DFT results

When the gas-phase dissociative electron attachment e⁻ + C5Me5H → C9H13 (SMILES CC1=C(C)C(C)=C(C)[CH]1) + CH3⁻ (parent molecule: pentamethylcyclopentadiene) is calculated with PBE0-D3(BJ)//ωB97X-D3(BJ) (remark: not checked against measurements), the thermodynamic threshold (T = 0 K) is 2.83 eV.
When the gas-phase dissociative electron attachment e⁻ + SiEt(NMe2)2 → SiEt(NMe2)⁻ + NMe2 is calculated with B2GP-PLYP-D3(BJ)//ωB97X-D3(BJ) (remark: not checked against measurements), the thermodynamic threshold (T = 0 K) is 2.41 eV.
We ran ωB97M-V//ωB97X-D3(BJ) on the gas-phase dissociative ionization e⁻ + GaMe2(NHtBu) → GaMe2 + NHtBu⁺ (rearranged) + 2 e⁻ (remark: not checked against measurements) and found that its thermodynamic threshold (T = 0 K) is 8.60 eV.
When dissociative electron attachment to gas-phase Fe(CO)(NO) forming NO⁻ and Fe(CO) is calculated with CCSD(T)//ωB97X-D3(BJ) (remark: not checked against measurements; some of this molecule's thresholds have a large triples correction; a ground state's spin is unsure), the thermodynamic threshold (T = 0 K) is 2.30 eV.
We ran CCSD(T)//ωB97X-D3(BJ) on the gas-phase ion-pair dissociation e⁻ + SBr2 → SBr⁺ + Br⁻ + e⁻ (remark: not checked against measurements) and found that its thermodynamic threshold (T = 0 K) is 8.12 eV.
When the gas-phase EI fragmentation AlOBr + e⁻ → [AlBr]⁺ + O + 2e⁻ is calculated with r2SCAN-D4//ωB97X-D3(BJ) (remark: not checked against measurements), the thermodynamic threshold (T = 0 K) is 13.38 eV.
We ran r2SCAN-D4//ωB97X-D3(BJ) on non-resonant production of the fragment ion pair Te⁻ + SiH3⁺ by electron impact on gaseous Te(SiH3) (remark: not checked against measurements) and found that its thermodynamic threshold (T = 0 K) is 9.01 eV.
We ran r2SCAN-D4//ωB97X-D3(BJ) on the gas-phase dissociative ionization e⁻ + Hf(NH2)2(NMe2) → Hf(NH2)2⁺ + NMe2 + 2 e⁻ (remark: not checked against measurements) and found that its thermodynamic threshold (T = 0 K) is 9.99 eV.
When the gas-phase dissociative electron attachment e⁻ + EtNH2 → NHEt + H⁻ (parent molecule: ethylamine) is calculated with B2GP-PLYP-D3(BJ)//ωB97X-D3(BJ) (remark: not checked against measurements), the thermodynamic threshold (T = 0 K) is 3.61 eV.
When the gas-phase dissociative electron attachment e⁻ + ZnCl(O2CH) → Zn(O2CH) + Cl⁻ is calculated with ωB97M-V//ωB97X-D3(BJ) (remark: not checked against measurements), the thermodynamic threshold (T = 0 K) is 0.83 eV.
When the gas-phase dissociative electron attachment e⁻ + MeNH2 → CH2NH2 + H⁻ (parent molecule: methylamine) is calculated with r2SCAN-D4//ωB97X-D3(BJ) (remark: not checked against measurements), the thermodynamic threshold (T = 0 K) is 3.02 eV.
When the gas-phase ion-pair dissociation e⁻ + CBrI3 → CI3⁺ + Br⁻ + e⁻ is calculated with ωB97M-V//ωB97X-D3(BJ) (remark: not checked against measurements), the thermodynamic threshold (T = 0 K) is 6.44 eV.